Computed values

1. monoclinic ordered W$_{0.25}$Mo$_{0.75}$Te$_{2}$ (Pm, #6), -2% biaxial strain parallel to (001): PBE+D3(BJ) unit-cell edge length a 6.184 Å, unit-cell edge length b 3.399 Å, unit cell dimension c 13.69 Å, density ρ 8.631 g/cm³, mean NN distance 2.721 Å, smallest first-neighbour distance of tungsten 2.699 Å
2. Ca4PSbO (I4mm), on the lattice of Ca4AsSbO: HSE06@PBE calculated minimum direct band gap 2.210 eV